Relaxed structures from a DFT study of these cases:
- an O vacancy with added 2 H near the interface of orthorhombic Hf0.5Zr0.5O2(100) on amorphous SiO2
- an O vacancy near the interface of orthorhombic Hf0.5Zr0.5O2(100) on amorphous SiO2

They can include metastable forms and reference structures, such as a clean host or a free molecule. Learned potentials proposed many of the starting structures, and made any amorphous part.

A periodic cell (H2Hf25O173Si37Zr25), relaxed in r2SCAN:
262
Lattice="11.3069 0 0 0.0483 11.343 0 0 0 25.8547" pbc="T T T"
O 9.681 7.991 0.007
O 11.185 10.27 0.023
O 6.73 1.066 0.149
O 2.872 6.012 0.16
O 4.938 7.654 0.228
O 9.306 1.881 0.278
O 0.34 6.78 0.314
O 7.259 8.838 0.257
O 4.873 4.116 0.395
O 2.441 10.922 0.373
Zr 9.113 4.121 0.939
Hf 1.091 4.976 0.947
Zr 2.417 1.844 0.956
Hf 3.552 9.306 1.069
Zr 11.297 8.608 1.183
Hf 5.907 2.777 1.35
Zr 4.643 5.84 1.292
Zr 6.835 10.696 1.272
Hf 10.465 0.608 1.432
Hf 8.23 7.396 1.401
O 8.802 10.732 1.731
O 4.25 1.593 1.775
O 10.917 3.687 1.821
O 6.595 6.19 1.851
O 1.863 8.435 1.879
O 7.689 3.319 2.418
O 2.026 3.412 2.441
O 5.326 10.08 2.41
O 0.94 1.089 2.463
O 8.897 5.607 2.58
O 9.919 7.923 2.558
O 6.482 1.022 2.727
O 3.209 5.58 2.663
O 4.163 7.911 2.66
O 11.047 10.233 2.676
O 0.704 6.116 2.933
O 5.289 4.021 3.002
O 7.489 8.661 2.968
O 3.015 10.717 3.022
O 9.789 1.619 3.095
Zr 4.601 0.512 3.618
Zr 0.263 2.856 3.616
Zr 2.427 7.32 3.62
Zr 7.063 5.112 3.652
Zr 9.281 9.688 3.718
Hf 7.947 1.82 3.999
Hf 3.43 4.075 4.024
Hf 10.307 6.293 4.017
Hf 5.651 8.584 3.961
Hf 1.262 10.889 3.981
O 3.482 1.98 4.452
O 10.335 4.234 4.511
O 5.827 6.526 4.468
O 1.253 8.798 4.487
O 8.08 11.094 4.495
O 0.508 1.287 5.046
O 5.064 10.337 5.037
O 7.291 3.552 5.056
O 2.762 5.815 5.128
O 9.574 8.084 5.059
O 1.68 3.56 5.237
O 8.478 5.813 5.226
O 10.716 10.382 5.249
O 6.17 1.298 5.308
O 3.952 8.083 5.268
O 9.166 2.005 5.714
O 4.677 4.247 5.72
O 0.201 6.527 5.71
O 6.963 8.804 5.672
O 2.469 11.072 5.724
Zr 0.102 8.63 6.247
Zr 6.859 10.892 6.244
Zr 2.303 1.806 6.298
Zr 9.117 4.062 6.311
Zr 4.579 6.344 6.296
Hf 10.372 0.645 6.602
Hf 8.111 7.407 6.595
Hf 3.661 9.676 6.627
Hf 5.861 2.879 6.665
Hf 1.377 5.143 6.671
O 6.435 6.206 7.111
O 1.943 8.531 7.12
O 8.699 10.814 7.142
O 4.133 1.722 7.178
O 10.966 4.013 7.164
O 0.832 1.135 7.641
O 9.908 7.953 7.647
O 7.62 3.44 7.718
O 3.155 5.661 7.714
O 5.439 10.232 7.684
O 11.083 10.218 7.794
O 1.999 3.4 7.948
O 8.794 5.68 7.851
O 4.281 7.981 7.876
O 6.515 1.175 7.954
O 9.752 1.852 8.29
O 7.521 8.504 8.336
O 5.243 3.934 8.433
O 0.752 6.267 8.364
O 3.052 10.808 8.382
Zr 9.31 9.655 8.824
Zr 6.968 5.199 8.939
Zr 2.499 7.444 8.902
H 7.115 10.883 8.929
Zr 4.718 0.649 8.97
Zr 0.153 2.898 8.961
Hf 10.205 6.402 9.21
Hf 1.207 10.864 9.177
Hf 5.7 8.675 9.313
Hf 7.938 1.921 9.356
Hf 3.428 4.052 9.358
O 1.192 8.806 9.648
O 7.778 10.994 9.623
O 5.686 6.587 9.688
O 10.296 4.35 9.853
O 3.506 1.971 9.959
H 9.259 1.023 10.221
O 0.557 1.236 10.194
O 9.595 8.15 10.247
O 2.741 5.829 10.277
O 10.64 10.413 10.348
O 5.078 10.45 10.288
O 7.381 3.66 10.428
O 8.384 5.989 10.412
O 3.874 8.188 10.55
O 6.18 1.444 10.648
O 1.621 3.565 10.657
O 11.318 6.569 11.03
O 6.925 8.884 11.002
O 4.692 4.277 11.069
O 2.251 10.878 11.141
Zr 2.212 1.604 11.546
Zr 4.485 6.396 11.464
Zr 0.109 8.708 11.451
Zr 9.098 4.293 11.571
Hf 10.164 0.571 11.72
Zr 6.66 10.93 11.708
Hf 1.267 5.312 11.879
Hf 8.233 7.559 11.857
Hf 5.962 3.044 12.153
O 6.398 6.376 12.203
O 1.811 8.259 12.288
Hf 3.354 9.51 12.295
O 8.49 11.193 12.295
O 10.934 4.033 12.536
O 0.422 1.525 12.746
O 3.034 5.864 12.861
O 9.889 8.224 12.893
O 3.517 1.083 12.98
O 10.983 10.368 12.966
O 8.79 5.851 13.052
O 5.134 10.414 13.143
O 6.119 1.263 13.187
O 4.631 7.789 13.181
O 1.965 3.386 13.303
O 7.467 3.849 13.287
Si 0.362 2.954 13.474
O 4.611 3.476 13.631
Si 6.112 7.279 13.598
O 7.297 8.33 13.553
Si 4.798 0.542 13.828
O 0.83 5.899 13.813
Si 10.346 9.311 14.032
Si 7.814 5.199 14.198
O 2.687 9.917 14.151
Si 3.231 3.586 14.42
Si 2.309 6.181 14.355
O 6.493 6.08 14.667
O 0.309 8.747 14.84
O 11.097 2.795 14.925
O 9.205 9.641 15.133
O 2.96 4.965 15.213
O 2.564 7.511 15.209
Si 1.881 8.986 15.181
O 4.749 0.7 15.451
O 2.882 2.419 15.498
O 8.696 5.012 15.537
O 0.374 0.344 15.974
Si 11.097 1.825 16.216
Si 4.102 1.873 16.403
O 9.532 7.388 16.469
O 9.536 1.642 16.593
O 5.073 3.18 16.575
Si 9.221 8.979 16.633
O 1.799 9.61 16.695
Si 9.426 5.801 16.76
O 10.824 5.042 17.083
Si 0.555 10.543 17.145
O 0.579 2.658 17.354
O 7.513 3.102 17.358
O 7.796 9.175 17.433
O 10.458 9.731 17.389
Si 6.053 3.603 17.791
O 3.662 1.437 17.906
Si 8.725 2.197 17.871
Si 11.108 3.837 18.148
O 6.109 5.178 18.19
O 8.655 5.603 18.152
O 0.802 0.031 18.505
O 8.125 0.938 18.668
O 9.758 3.116 18.73
Si 7.089 8.939 18.904
Si 7.353 5.835 19.04
O 5.575 2.755 19.082
O 5.474 9.082 19.189
O 7.325 7.409 19.321
Si 4.255 1.868 19.372
O 0.699 4.348 19.36
O 1.312 6.923 19.699
O 7.805 9.977 19.915
Si 8.464 0.079 19.988
Si 0.33 10.97 19.981
O 0.58 9.393 20.056
O 10.083 11.255 20.147
O 4.702 0.541 20.152
O 3.303 2.682 20.421
Si 1.187 5.461 20.389
O 3.103 8.761 20.439
O 7.492 5.087 20.459
Si 1.568 8.261 20.582
Si 4.712 8.813 20.619
O 2.648 5.125 20.958
O 1.027 0.456 21.131
O 7.966 0.921 21.248
O 5.097 4.383 21.222
O 5.208 7.453 21.354
Si 3.586 3.929 21.455
Si 4.702 0.171 21.734
Si 6.597 4.636 21.723
O 0.186 5.552 21.663
O 5.107 9.95 21.711
O 1.072 7.971 22.104
O 7.233 3.277 22.296
O 3.278 0.407 22.398
Si 7.243 1.679 22.438
Si 1.708 0.662 22.566
O 5.748 1.082 22.562
Si 0.455 6.647 22.833
O 6.507 5.786 22.863
Si 5.469 7.033 22.901
O 1.416 2.146 23.148
O 3.398 3.688 23.052
O 4.088 6.69 23.652
O 10.4 6.79 23.684
O 1.223 10.933 23.669
O 8.104 1.391 23.782
O 6.171 8.235 23.753
O 1.614 6.222 23.858
Si 2.522 2.859 24.139
Si 2.826 6.954 24.668
O 3.316 1.735 24.97
O 2.655 8.483 25.164
Si 7.929 1.902 25.28
Si 10.189 6.448 25.27
Si 5.876 8.683 25.259
Si 1.137 11.104 25.258
O 1.874 3.589 25.49
O 10.685 4.799 25.515
O 7.437 3.405 25.632
O 5.205 10.11 25.64
O 0.591 1.23 25.784
O 8.64 5.9 25.812

A periodic cell (H2Hf25O173Si37Zr25), relaxed in r2SCAN:
262
Lattice="11.3069 0 0 0.0483 11.343 0 0 0 25.8547" pbc="T T T"
O 9.696 7.949 0.01
O 11.207 10.225 0.027
O 2.888 5.971 0.138
O 6.75 1.019 0.152
O 4.956 7.613 0.22
O 9.323 1.84 0.289
O 0.362 6.744 0.308
O 7.275 8.796 0.251
O 4.879 4.065 0.399
O 2.462 10.883 0.378
Zr 9.136 4.078 0.944
Zr 2.434 1.797 0.957
Hf 1.112 4.944 0.964
Hf 3.567 9.26 1.07
Zr 11.307 8.563 1.188
Zr 4.654 5.798 1.281
Zr 6.85 10.649 1.279
Hf 10.482 0.56 1.436
Hf 5.921 2.731 1.354
Hf 8.24 7.349 1.396
O 8.816 10.686 1.736
O 4.266 1.54 1.782
O 10.941 3.639 1.825
O 6.61 6.135 1.842
O 1.877 8.396 1.878
O 7.705 3.267 2.421
O 5.341 10.034 2.424
O 0.956 1.032 2.464
O 2.046 3.35 2.45
O 3.206 5.531 2.637
O 8.917 5.556 2.57
O 9.928 7.873 2.554
O 6.502 0.967 2.731
O 4.178 7.862 2.654
O 11.053 10.185 2.689
O 0.717 6.073 2.924
O 5.301 3.971 3.001
O 7.499 8.616 2.965
O 3.03 10.665 3.039
O 9.805 1.565 3.101
Zr 4.623 0.456 3.626
Zr 0.281 2.792 3.622
Zr 7.085 5.054 3.641
Zr 2.438 7.287 3.621
Zr 9.288 9.637 3.723
Hf 7.965 1.757 4.006
Hf 3.441 4.022 4.002
Hf 10.325 6.245 4.013
Hf 5.661 8.538 3.969
Hf 1.274 10.829 3.993
O 3.509 1.924 4.464
O 10.352 4.176 4.507
O 5.837 6.475 4.451
O 1.254 8.745 4.491
O 8.097 11.036 4.527
O 0.522 1.226 5.05
O 7.306 3.488 5.042
O 9.591 8.03 5.042
O 2.788 5.761 5.105
O 5.072 10.287 5.071
O 1.702 3.501 5.225
O 8.495 5.75 5.196
O 6.18 1.233 5.304
O 3.957 8.035 5.26
O 10.72 10.328 5.281
O 9.177 1.932 5.732
O 4.681 4.181 5.715
O 0.226 6.477 5.7
O 6.974 8.753 5.67
O 2.477 11.012 5.74
Zr 2.338 1.74 6.299
Zr 9.134 3.993 6.292
Zr 4.601 6.293 6.266
Zr 0.099 8.586 6.29
Zr 6.862 10.835 6.277
Hf 10.379 0.565 6.638
Hf 5.842 2.804 6.643
Hf 1.412 5.093 6.635
Hf 8.15 7.351 6.562
Hf 3.669 9.63 6.651
O 10.993 3.989 7.144
O 6.457 6.112 7.063
O 1.966 8.483 7.126
O 4.162 1.623 7.211
O 8.671 10.75 7.205
O 0.845 1.075 7.622
O 9.913 7.88 7.603
O 7.598 3.389 7.685
O 3.198 5.592 7.695
O 8.818 5.6 7.8
O 5.47 10.156 7.765
O 6.559 1.091 7.93
O 2.015 3.336 7.914
O 4.342 7.924 7.852
O 11.035 10.169 7.855
O 9.759 1.881 8.31
O 0.819 6.204 8.339
O 7.509 8.355 8.296
O 5.26 3.843 8.441
O 3.089 10.706 8.413
Zr 0.173 2.856 8.912
Zr 6.96 5.158 8.865
Zr 2.584 7.365 8.909
Zr 9.122 9.69 8.961
Zr 4.803 0.526 9.056
Hf 10.271 6.345 9.093
Hf 1.215 10.769 9.156
Hf 7.871 1.9 9.287
Hf 3.438 3.966 9.32
Hf 5.708 8.61 9.315
O 5.642 6.457 9.626
O 1.289 8.712 9.652
O 10.291 4.308 9.825
O 8.691 0.162 9.915
O 3.501 1.88 9.936
O 0.495 1.165 10.122
O 9.754 8.067 10.133
O 2.763 5.745 10.286
O 8.404 6.006 10.324
O 10.788 10.242 10.427
O 6.276 1.188 10.492
O 7.385 3.621 10.472
O 3.92 8.094 10.521
O 5.092 10.278 10.467
O 1.593 3.496 10.632
O 7.488 9.316 10.559
O 0.049 6.493 10.991
H 9.326 2.31 11.133
O 4.614 4.168 11.054
O 2.268 10.865 11.104
Zr 2.156 1.549 11.494
Zr 9.033 4.399 11.478
Zr 4.521 6.261 11.511
Zr 0.232 8.582 11.451
Hf 10.106 0.431 11.577
Hf 8.362 7.737 11.624
Hf 1.276 5.241 11.864
O 6.481 6.985 11.88
Zr 6.76 10.941 11.874
Hf 3.457 9.528 12.224
O 1.921 8.252 12.29
Hf 5.8 3.378 12.463
O 10.811 4.049 12.521
O 8.434 0.186 12.553
O 0.267 1.57 12.594
O 9.879 8.333 12.84
H 5.469 5.23 12.887
O 3.007 5.849 12.886
O 8.854 6.028 12.855
O 3.399 1.165 12.994
O 10.945 10.486 12.982
O 7.218 8.953 13.117
O 6.02 1.452 13.164
O 4.625 7.914 13.165
O 5.113 10.57 13.181
O 7.532 4.071 13.329
Si 0.214 2.931 13.429
O 1.807 3.4 13.363
Si 6.204 7.728 13.355
O 0.755 5.993 13.722
Si 4.718 0.699 13.818
O 4.409 3.431 13.868
Si 10.332 9.403 14.009
Si 7.933 5.496 14.091
O 2.699 9.976 14.07
Si 2.217 6.237 14.328
O 6.788 6.628 14.432
Si 2.985 3.602 14.559
O 0.308 8.815 14.774
O 10.93 2.743 14.87
Si 1.89 9.058 15.099
O 9.18 9.639 15.129
O 2.535 7.567 15.153
O 2.711 5.01 15.279
O 4.67 0.822 15.446
O 8.737 5.226 15.451
O 2.694 2.439 15.645
O 0.329 0.374 15.959
Si 10.985 1.823 16.196
Si 4.003 1.927 16.451
O 9.606 7.468 16.546
O 9.439 1.612 16.612
O 4.935 3.264 16.631
O 1.815 9.668 16.623
Si 9.238 9.043 16.654
Si 9.436 5.886 16.763
O 10.799 5.077 17.086
Si 0.584 10.585 17.123
O 0.468 2.669 17.32
O 7.428 3.137 17.305
O 7.804 9.214 17.446
O 10.473 9.806 17.386
Si 5.984 3.65 17.798
Si 8.629 2.231 17.861
O 3.647 1.428 17.953
Si 11.039 3.853 18.139
O 8.593 5.626 18.096
O 6.059 5.226 18.197
O 0.885 0.029 18.497
O 8.015 1.004 18.701
O 9.666 3.164 18.703
Si 7.089 8.963 18.915
Si 7.324 5.862 19.031
O 5.557 2.791 19.099
O 5.471 9.088 19.191
O 7.339 7.433 19.332
Si 4.264 1.869 19.402
O 0.649 4.332 19.352
O 1.285 6.909 19.688
O 7.804 10.006 19.922
Si 0.336 10.975 19.948
Si 8.458 0.113 19.971
O 0.553 9.391 20.044
O 10.088 11.309 20.004
O 4.755 0.55 20.166
O 7.471 5.081 20.432
Si 1.162 5.444 20.375
O 3.084 8.741 20.419
O 3.301 2.659 20.454
Si 1.542 8.252 20.565
Si 4.693 8.8 20.612
O 2.626 5.101 20.936
O 0.993 0.431 21.145
O 5.077 4.39 21.241
O 8.033 0.91 21.283
O 5.2 7.441 21.34
Si 3.569 3.924 21.468
Si 4.714 0.159 21.741
Si 6.591 4.626 21.709
O 0.173 5.536 21.656
O 5.078 9.93 21.713
O 1.049 7.961 22.088
O 7.223 3.261 22.273
O 3.279 0.416 22.374
Si 7.262 1.666 22.445
Si 1.706 0.641 22.566
O 5.779 1.041 22.578
O 6.526 5.783 22.843
Si 0.452 6.631 22.824
Si 5.476 7.02 22.885
O 3.375 3.685 23.064
O 1.408 2.119 23.159
O 4.1 6.664 23.639
O 10.404 6.756 23.686
O 6.173 8.222 23.74
O 1.251 10.898 23.671
O 8.125 1.393 23.789
O 1.625 6.21 23.835
Si 2.518 2.83 24.148
Si 2.838 6.923 24.655
O 3.323 1.701 24.963
O 2.674 8.45 25.162
Si 7.945 1.867 25.294
Si 10.206 6.407 25.272
Si 5.89 8.648 25.255
Si 1.158 11.062 25.261
O 1.882 3.548 25.507
O 10.707 4.762 25.524
O 7.448 3.368 25.648
O 5.22 10.072 25.651
O 0.606 1.185 25.787
O 8.656 5.856 25.808

A periodic cell (H2Hf25O173Si37Zr25, charge +1, net moment 1 μB), relaxed in r2SCAN:
262
Lattice="11.3069 0 0 0.0483 11.343 0 0 0 25.8547" pbc="T T T"
O 11.177 10.267 0.025
O 6.727 1.05 0.154
O 2.862 6.001 0.158
O 4.931 7.644 0.214
O 7.252 8.824 0.25
O 9.3 1.866 0.288
O 0.326 6.76 0.315
O 4.862 4.092 0.406
O 2.436 10.91 0.375
Zr 2.422 1.829 0.945
Zr 9.109 4.102 0.932
Hf 1.081 4.955 0.929
Hf 3.544 9.283 1.044
Zr 11.292 8.595 1.167
Zr 4.637 5.829 1.273
Zr 6.831 10.677 1.266
Hf 10.463 0.594 1.431
Hf 5.909 2.756 1.352
Hf 8.226 7.382 1.386
O 8.8 10.716 1.734
O 4.25 1.571 1.78
O 10.913 3.667 1.824
O 6.588 6.175 1.846
O 1.854 8.424 1.879
O 7.69 3.3 2.425
O 2.027 3.395 2.443
O 5.32 10.07 2.405
O 0.936 1.073 2.471
O 9.916 7.906 2.545
O 8.894 5.589 2.573
O 4.16 7.896 2.641
O 6.487 1.006 2.738
O 3.221 5.566 2.663
O 11.044 10.214 2.68
O 0.707 6.096 2.932
O 5.29 3.99 3.014
O 7.486 8.649 2.96
O 3.009 10.703 3.038
O 9.789 1.598 3.116
Zr 4.596 0.495 3.61
Zr 0.266 2.833 3.608
Zr 7.054 5.093 3.633
Zr 2.424 7.304 3.601
Zr 9.277 9.67 3.705
Hf 5.645 8.566 3.939
Hf 7.949 1.798 4.006
Hf 3.424 4.058 4.011
Hf 10.306 6.279 3.995
Hf 1.255 10.87 3.981
O 3.481 1.962 4.465
O 10.326 4.212 4.514
O 5.816 6.508 4.461
O 1.245 8.772 4.49
O 8.088 11.077 4.503
O 9.576 8.064 5.045
O 5.065 10.315 5.029
O 0.503 1.267 5.057
O 7.296 3.535 5.06
O 2.754 5.796 5.129
O 1.673 3.539 5.239
O 8.468 5.804 5.206
O 6.175 1.273 5.322
O 3.942 8.07 5.25
O 10.713 10.363 5.266
O 4.675 4.233 5.718
O 0.183 6.488 5.712
O 6.96 8.78 5.657
O 2.46 11.056 5.736
O 9.159 1.983 5.777
Zr 0.103 8.594 6.242
Zr 6.862 10.85 6.234
Zr 2.296 1.785 6.291
Zr 9.12 4.066 6.276
Zr 4.574 6.336 6.274
Hf 10.368 0.603 6.611
Hf 5.844 2.867 6.633
Hf 8.116 7.386 6.571
Hf 3.661 9.657 6.606
Hf 1.375 5.117 6.664
O 6.432 6.193 7.102
O 1.946 8.51 7.118
O 8.694 10.771 7.147
O 4.139 1.708 7.176
O 10.949 3.947 7.182
O 9.906 7.909 7.627
O 0.817 1.118 7.655
O 7.622 3.413 7.711
O 3.16 5.64 7.71
O 5.426 10.223 7.67
O 8.785 5.655 7.84
O 11.085 10.18 7.811
O 4.287 7.966 7.858
O 6.532 1.144 7.969
O 2.002 3.382 7.952
O 7.521 8.512 8.309
O 5.254 3.909 8.428
O 0.755 6.247 8.353
O 3.059 10.801 8.388
O 9.742 1.714 8.475
Zr 9.311 9.589 8.805
Zr 6.949 5.219 8.93
Zr 2.509 7.426 8.887
Zr 4.719 0.64 8.96
Zr 0.177 2.895 8.976
H 7.349 11.063 8.991
Hf 10.212 6.32 9.216
Hf 1.223 10.851 9.167
Hf 7.894 2.009 9.267
Hf 5.7 8.689 9.291
Hf 3.446 4.05 9.351
O 1.217 8.805 9.647
O 5.683 6.602 9.682
O 8.012 11.139 9.696
O 10.317 4.318 9.856
O 3.523 1.962 9.971
O 0.551 1.215 10.22
O 9.635 8.095 10.223
O 2.744 5.817 10.273
O 5.147 10.469 10.273
O 7.371 3.663 10.399
O 8.346 5.977 10.414
O 10.629 10.384 10.354
O 3.885 8.207 10.537
O 6.222 1.451 10.638
O 1.631 3.537 10.65
O 7.025 8.956 10.913
H 9.263 2.135 11.007
O 0.077 6.564 11.011
O 4.711 4.299 11.057
O 2.251 10.878 11.146
Zr 0.154 8.636 11.434
Zr 4.472 6.412 11.462
Zr 2.24 1.596 11.552
Hf 10.28 0.451 11.723
Zr 9.007 4.311 11.667
Zr 6.704 10.951 11.705
Hf 8.245 7.575 11.822
Hf 1.264 5.261 11.874
Hf 5.984 3.07 12.153
O 6.388 6.457 12.196
O 8.487 0.012 12.281
O 1.833 8.259 12.308
Hf 3.368 9.523 12.334
O 10.89 3.958 12.539
O 0.411 1.514 12.748
O 3.025 5.855 12.851
O 9.895 8.254 12.86
O 3.525 1.063 12.986
O 10.992 10.38 13.003
O 8.773 5.941 13.091
O 5.165 10.437 13.128
O 6.141 1.288 13.179
O 4.605 7.842 13.165
O 1.96 3.361 13.301
O 7.412 3.966 13.335
Si 0.363 2.936 13.503
O 7.276 8.463 13.459
O 4.6 3.467 13.611
Si 6.11 7.393 13.572
Si 4.829 0.559 13.829
O 0.818 5.857 13.797
Si 10.348 9.287 14.047
Si 7.786 5.309 14.243
O 2.692 9.912 14.174
Si 2.295 6.158 14.347
Si 3.235 3.568 14.423
O 6.496 6.243 14.684
O 0.32 8.717 14.823
O 11.092 2.762 14.943
O 9.207 9.609 15.141
O 2.947 4.946 15.205
O 2.561 7.488 15.194
Si 1.885 8.964 15.192
O 4.782 0.709 15.448
O 2.893 2.398 15.494
O 8.653 5.065 15.573
O 0.392 0.321 15.981
Si 11.099 1.792 16.24
Si 4.119 1.871 16.408
O 9.56 7.388 16.508
O 9.538 1.6 16.606
O 5.074 3.19 16.573
Si 9.225 8.973 16.66
O 1.796 9.574 16.705
Si 9.432 5.803 16.8
O 10.818 5.008 17.073
Si 0.569 10.527 17.16
O 7.519 3.093 17.339
O 0.581 2.633 17.367
O 7.798 9.168 17.446
O 10.462 9.735 17.397
Si 6.066 3.603 17.789
O 3.681 1.424 17.904
Si 8.716 2.177 17.871
Si 11.102 3.814 18.153
O 6.137 5.176 18.189
O 8.688 5.601 18.202
O 0.831 0.01 18.516
O 8.092 0.93 18.668
O 9.752 3.091 18.731
Si 7.083 8.931 18.918
O 5.584 2.755 19.077
Si 7.365 5.83 19.065
O 5.466 9.069 19.187
O 7.328 7.404 19.338
Si 4.269 1.862 19.373
O 0.693 4.332 19.359
O 1.294 6.909 19.696
O 7.793 9.974 19.928
Si 8.454 0.076 19.987
Si 0.323 10.958 19.984
O 0.557 9.378 20.069
O 10.077 11.26 20.109
O 4.722 0.54 20.155
O 3.306 2.673 20.412
Si 1.177 5.447 20.386
O 3.087 8.746 20.425
O 7.492 5.076 20.48
Si 1.554 8.245 20.58
Si 4.695 8.797 20.612
O 2.64 5.115 20.956
O 1.01 0.443 21.139
O 5.092 4.376 21.217
O 7.979 0.924 21.251
O 5.192 7.436 21.346
Si 3.582 3.92 21.447
Si 4.702 0.157 21.734
Si 6.588 4.622 21.736
O 0.177 5.531 21.66
O 5.083 9.931 21.708
O 1.073 7.949 22.106
O 7.212 3.262 22.318
O 3.276 0.41 22.39
Si 7.242 1.663 22.443
Si 1.705 0.651 22.564
O 5.756 1.046 22.575
Si 0.445 6.627 22.827
O 6.49 5.772 22.874
Si 5.455 7.022 22.892
O 3.396 3.676 23.046
O 1.409 2.131 23.154
O 4.072 6.686 23.648
O 10.389 6.771 23.678
O 6.161 8.226 23.739
O 1.227 10.92 23.671
O 8.108 1.375 23.788
O 1.597 6.198 23.864
Si 2.522 2.846 24.13
Si 2.81 6.937 24.659
O 3.317 1.724 24.969
O 2.634 8.466 25.165
Si 5.872 8.672 25.244
Si 7.926 1.885 25.281
Si 10.18 6.431 25.26
Si 1.133 11.095 25.256
O 1.875 3.574 25.486
O 10.678 4.778 25.511
O 7.431 3.388 25.639
O 5.199 10.097 25.634
O 0.589 1.22 25.79
O 8.634 5.883 25.808
O 9.675 7.978 25.851
